Simulation summary

When the N_i defect in AlN (+2 charge state, S = 1/2, symmetry close to C1) is calculated with HSE06, the summed spin population Σρ(Al) is 0.07 electrons and the summed spin population Σρ(N) is 0.93 electrons.
When the V_Al defect in corundum (Al2O3) (-2 charge state, S = 1/2, symmetry close to C1) is calculated with PBEsol on HSE06 geometries, the summed spin population Σρ(Al) is -0.01 electrons and the summed spin population Σρ(O) is 1.01 electrons.
We ran r2SCAN on HSE06 geometries on Al on Si's site next to B on Si's site in diamond cubic Si (Fd-3m) (charge -1, spin 1/2, about C3v symmetry) (remark: probably depends on the cell's size) and found that its summed spin population Σρ(Al) is 0.08 electrons, its summed spin population Σρ(B) is 0.20 electrons and its summed spin population Σρ(Si) is 0.72 electrons.
When Al_Si-As_Si in low quartz (SiO2) (-1 charge state, S = 1/2, symmetry close to C1) is calculated with PBEsol on HSE06 geometries (remark: this charge is never the stable one), the summed spin population Σρ(Al) is 0.00 electrons, the summed spin population Σρ(As) is 0.38 electrons, the summed spin population Σρ(O) is 0.60 electrons and the summed spin population Σρ(Si) is 0.02 electrons.
We ran PBEsol on HSE06 geometries on Al_Ga-F_i in InGaZnO4 (P2/m) (Ga and Zn arranged in rows, defect charge +2, total spin 3/2, approximate point group C1) and found that its summed spin population Σρ(Al) is -0.01 electrons, its summed spin population Σρ(F) is 0.03 electrons, its summed spin population Σρ(Ga) is -0.02 electrons, its summed spin population Σρ(In) is 0.00 electrons, its summed spin population Σρ(O) is 2.81 electrons and its summed spin population Σρ(Zn) is 0.19 electrons.